Computed values

Task: estimate the transition-state theory on r²SCAN+rVV10 (no better than guessing on published processes) result for the initial uptake of bis(cyclopentadienyl)dihydridomolybdenum with no inhibitor on clean Pt(111) surface versus an a-SiO2 surface with 4.1 OH groups per nm² (under 10 Pa of precursor) (remark: this method missed its lab check on sticking probabilities; first steps on ideal surfaces, not a film's selectivity; one patch of a glass that a learned potential made; the slab has a lower form; this approach missed its lab check on selectivity; uptake on Pt(111) may be too high; uptake on SiO2 may be too high).
Answer: log10 of the uptake rate ratio of Pt(111) to SiO2 at 350 °C 6.5